Computed values

Formula; System; Theory; Remark; Result
Si(NH2)(OH)2-N(SiH3)2 + HF reaction in water (Si–N bond breaking, silicon nitride cluster model); with 3 extra explicit water molecules and 1 M etchant, via an associative route; LC-ωPBE-D3(BJ)/SMD//B3LYP-D4; "this method missed its lab check; the change with temperature is unreliable; probably overstates the barrier, as another protonated group would leave first; a lower path may exist; ωB97M-V's Si-N barriers are far below those from measured etch rates"; log10 of the Eyring rate constant per bond (s⁻¹) at 80 °C and 1 M etchant 1.7
rupture of the Si–N linkage of Si(NH2)(OH)2–NHSiH3 (a molecular model of silicon nitride) by HF and H3O⁺ acting together in water; 3 more waters included explicitly, 1 mol dm⁻³ etchant with its components already associated, proceeds associatively; ωB97M-V/C-PCM//B3LYP-D4; "this method missed its lab check; the change with temperature is unreliable; probably overstates the barrier, as another protonated group would leave first; rough, as its top isn't a saddle; ωB97M-V's Si-N barriers are far below those from measured etch rates"; log10 of the Eyring rate constant per bond (s⁻¹) at 80 °C and 1 M preassociated etchant 9.9
aqueous reaction in which H2O2 combined with HF oxidizes the silicon–silicon bond of Si(SiH3)(OH)2-SiH3 (a molecular model of silicon); stepwise oxidation mechanism, with 3 additional explicit waters, etchant as a preformed complex at 1 M; r2SCAN-D4/SMD//B3LYP-D4; "this method missed its lab check; the change with temperature is unreliable"; log10 of the Eyring rate constant per bond (s⁻¹) at 80 °C and 1 M preassociated etchant 2.3
the aqueous cleavage of the Si-O bond of Si(OH)3-OSiH3 (a cluster model of SiO2) by HF2⁻; no further explicit waters, etchant at 1 mol/L, associative path; r2SCAN-D4/SMD//B3LYP-D4; "this method missed its lab check; the change with temperature is unreliable; with so few waters the separated reactants lie too high, so the etchant seems too reactive"; log10 of the Eyring rate constant per bond (s⁻¹) at 80 °C and 1 M etchant 7.3
aqueous Hf(OH)3-OHf(OH)3 + HBr reaction (Hf–O cleavage, HfO2 cluster model); 1 M pre-complexed etchant, +3 explicit H2O, new metal-ligand bond forms first; ωB97M-V/C-PCM//B3LYP-D4; "this method missed its lab check; the change with temperature is unreliable; the metal has fewer neighbors than in many solids, so may react far more easily than its film; the metal may hold too few waters; ωB97M-V's barriers on metals are below measured ones; forms with a further bridge, which can be much lower, were left out"; log10 of the Eyring rate constant per bond (s⁻¹) at 80 °C and 1 M preassociated etchant 3.6
aqueous cleavage of the Si-O bond of Si(OH)3-OSO2OH (a cluster model of SiO2 in sulfuric acid) by water; microsolvated by 3 additional waters, in pure water, associative channel; LC-ωPBE-D3(BJ)/SMD//B3LYP-D4; "this method missed its lab check; the change with temperature is unreliable"; "log₁₀(k_TST/s⁻¹) per bond (pure H₂O, 80 °C) 7.4; log₁₀(k_TST/s⁻¹) per bond (pure H₂O, 160 °C) 8.3"
Si-O bond breaking by HF2⁻(aq) in SiO2 modeled as a Si(OH)3-OSi(OH)3 cluster; with 2 extra explicit water molecules and 1 M etchant, via an associative route; ωB97M-V/C-PCM//B3LYP-D4; "this method missed its lab check; the change with temperature is unreliable"; log10 of the Eyring rate constant per bond (s⁻¹) at 80 °C and 1 M etchant 6.0
aqueous-phase scission of the Si-C linkage by HF2⁻ in the Si(OSiH3)3-CH3 cluster representing an organosilicate low-κ dielectric; with 3 extra explicit water molecules and 1 M etchant, via an associative route; ωB97M-V/C-PCM//B3LYP-D4; "this method missed its lab check; the change with temperature is unreliable"; log10 of the Eyring rate constant per bond (s⁻¹) at 80 °C and 1 M etchant -14.0
aqueous cleavage of the Si-H bond of Si-H at a corner of a ten-atom cage cut from silicon and capped with H, as on a (111) face (a cluster model of silicon) by water; microsolvated by 3 additional waters, in pure water, associative channel; r2SCAN-D4/SMD//B3LYP-D4; "this method missed its lab check; the change with temperature is unreliable"; "log₁₀(k_TST/s⁻¹) per bond (pure H₂O, 80 °C) -7.1; log₁₀(k_TST/s⁻¹) per bond (pure H₂O, 160 °C) -5.0"
water-induced Si–O bond rupture in the HSQ model compound SiH2(OSiH3)–OSiH3 in aqueous media; microsolvated by 3 additional waters, in pure water, associative channel; ωB97M-V/C-PCM//B3LYP-D4; "this method missed its lab check; the change with temperature is unreliable"; "log₁₀(k_TST/s⁻¹) per bond (pure H₂O, 80 °C) -0.8; log₁₀(k_TST/s⁻¹) per bond (pure H₂O, 160 °C) 0.1"
silicon nitride wet-etch step in which aqueous HF with acetic acid breaks the Si-N bond of the model cluster Si(NH2)3-NHSiH3; 3 more waters included explicitly, 1 mol dm⁻³ etchant with its components already associated, proceeds associatively; LC-ωPBE-D3(BJ)/SMD//B3LYP-D4; "this method missed its lab check; the change with temperature is unreliable; probably overstates the barrier, as another protonated group would leave first; ωB97M-V's Si-N barriers are far below those from measured etch rates"; log10 of the Eyring rate constant per bond (s⁻¹) at 80 °C and 1 M preassociated etchant 7.6
the aqueous cleavage of the Si-Si bond of SiH2(SiH3)-SiH3 (a cluster model of silicon) by H2F3⁻; 3 further explicit waters, etchant at 1 mol/L, associative path; PBE0-D3(BJ)/SMD//B3LYP-D4; "this method missed its lab check; the change with temperature is unreliable"; log10 of the Eyring rate constant per bond (s⁻¹) at 80 °C and 1 M etchant -4.4
aqueous cleavage of the Si-O bond of Si(OH)2(O⁻)-OSiH3 (a cluster model of SiO2 in an alkali) by water; microsolvated by 3 additional waters, in pure water, associative channel; PBE0-D3(BJ)/SMD//B3LYP-D4; "this method missed its lab check; the change with temperature is unreliable"; "log₁₀(k_TST/s⁻¹) per bond (pure H₂O, 80 °C) 3.8; log₁₀(k_TST/s⁻¹) per bond (pure H₂O, 160 °C) 5.3"
aqueous cleavage of the Si-Cl bond of Si(OSiH3)2(OH)-Cl (a cluster model of SiO2 with leftover Cl) by water; microsolvated by 3 additional waters, in pure water, associative channel; ωB97M-V/C-PCM//B3LYP-D4; "this method missed its lab check; the change with temperature is unreliable"; "log₁₀(k_TST/s⁻¹) per bond (pure H₂O, 80 °C) 5.1; log₁₀(k_TST/s⁻¹) per bond (pure H₂O, 160 °C) 5.0"
the aqueous cleavage of the Si-O bond of Si(OSiH3)F2-OSiH3 (a cluster model of SiO2) by H3PO4 with H3O⁺; 3 further explicit waters, etchant at 1 mol/L, its parts already together, associative path; ωB97M-V/C-PCM//B3LYP-D4; "this method missed its lab check; the change with temperature is unreliable"; "log10 of the Eyring rate constant per bond (s⁻¹) at 80 °C and 1 M preassociated etchant -0.8; log10 of the Eyring rate constant per bond (s⁻¹) at 160 °C and 1 M preassociated etchant -0.2"
aqueous cleavage of the Ga-O bond of Ga(OH)2(H2O)-OZn(OH)(H2O)2 (a cluster model of an oxide of In, Ga, Zn or Sn, such as IGZO or ITO) by oxalic acid; 3 additional explicit waters, etchant concentration 1 mol/L, via initial coordination of the entering group to the metal; ωB97M-V/C-PCM//B3LYP-D4; "this method missed its lab check; the change with temperature is unreliable; rough, as its top isn't a saddle; the metal has fewer neighbors than in many solids, so may react far more easily than its film; the metal may hold too few waters; ωB97M-V's barriers on metals are below measured ones; forms with a further bridge, which can be much lower, were left out"; log10 of the Eyring rate constant per bond (s⁻¹) at 80 °C and 1 M etchant 7.3
GeH(GeH3)2-H oxidation at the Ge-H bond (Ge cluster model, oxidant: H2O2, solvent: water); microsolvated by 3 additional waters, 1 mol/L etchant, concerted oxidation; PBE0-D3(BJ)/SMD//B3LYP-D4; "this method missed its lab check; the change with temperature is unreliable; B3LYP-D4 and ωB97M-V disagree, so the saddle may be misplaced; ωB97M-V's barriers for Ge and SiGe are far above those from measured etch rates"; log10 of the Eyring rate constant per bond (s⁻¹) at 80 °C and 1 M etchant -6.8
the aqueous cleavage of the Ge-Cl bond of Ge(OH)3-Cl by OH⁻; 3 further explicit waters, etchant at 1 mol/L, associative path; r2SCAN-D4/SMD//B3LYP-D4; "this method missed its lab check; the change with temperature is unreliable"; log10 of the Eyring rate constant per bond (s⁻¹) at 80 °C and 1 M etchant 8.2
reaction of Sc(OH)2(H2O)–NHSc(OH)2(H2O) (model compound for ScN) with HF and the H3O⁺ ion that cleaves the Sc–N linkage in water; 1 M pre-complexed etchant, +3 explicit H2O, new metal-ligand bond forms first; PBE0-D3(BJ)/SMD//B3LYP-D4; "this method missed its lab check; the change with temperature is unreliable; rough, as its top isn't a saddle; the metal has fewer neighbors than in many solids, so may react far more easily than its film; the metal may hold too few waters; ωB97M-V's barriers on metals are below measured ones; forms with a further bridge, which can be much lower, were left out"; log10 of the Eyring rate constant per bond (s⁻¹) at 80 °C and 1 M preassociated etchant 3.5
reaction of HCl with the gallium silicate model compound Ga(OH)2(H2O)-OSi(OH)3 to break the Ga–O bond under aqueous conditions; 1 M pre-complexed etchant, +3 explicit H2O, new metal-ligand bond forms first; LC-ωPBE-D3(BJ)/SMD//B3LYP-D4; "this method missed its lab check; the change with temperature is unreliable; the metal has fewer neighbors than in many solids, so may react far more easily than its film; the metal may hold too few waters; ωB97M-V's barriers on metals are below measured ones; forms with a further bridge, which can be much lower, were left out"; log10 of the Eyring rate constant per bond (s⁻¹) at 80 °C and 1 M preassociated etchant 8.3
the aqueous cleavage of the Si-Ge bond of SiH(OH)2-GeH3 (a cluster model of SiGe) by OH⁻; 3 further explicit waters, etchant at 1 mol/L, associative path; DLPNO-CCSD(T)/CBS//B3LYP-D4 plus ωB97M-V/SMD solvation; "this method missed its lab check; the change with temperature is unreliable; ωB97M-V's barriers for Ge and SiGe are far above those from measured etch rates"; log10 of the Eyring rate constant per bond (s⁻¹) at 80 °C and 1 M etchant 5.4
aqueous cleavage of the Si-H bond of SiH-H on an edge of a ten-atom cage cut from silicon and capped with H, as on a (100) face (a cluster model of silicon) by water; adduct-free direct route in pure H₂O, 3 explicit waters in addition to the reactants; ωB97M-V/C-PCM//B3LYP-D4; "this method missed its lab check; the change with temperature is unreliable"; "log₁₀(k_TST/s⁻¹) per bond (pure H₂O, 80 °C) -10.0; log₁₀(k_TST/s⁻¹) per bond (pure H₂O, 160 °C) -7.4"
the aqueous oxidation of the Ge-Si bond of Ge(SiH3)(OH)2-SiH3 (a cluster model of SiGe) by H2O2 with F⁻; 3 further explicit waters, etchant at 1 mol/L, its parts already together, multistep oxidation; PBE0-D3(BJ)/SMD//B3LYP-D4; "this method missed its lab check; the change with temperature is unreliable; ωB97M-V's barriers for Ge and SiGe are far above those from measured etch rates"; log10 of the Eyring rate constant per bond (s⁻¹) at 80 °C and 1 M preassociated etchant 1.3
the aqueous cleavage of the Si-O bond of Si(OSiH3)2(OH)-OH (a cluster model of SiO2) by HF2⁻; 3 further explicit waters, etchant at 1 mol/L, associative path; ωB97M-V/C-PCM//B3LYP-D4; "this method missed its lab check; the change with temperature is unreliable"; log10 of the Eyring rate constant per bond (s⁻¹) at 80 °C and 1 M etchant 3.3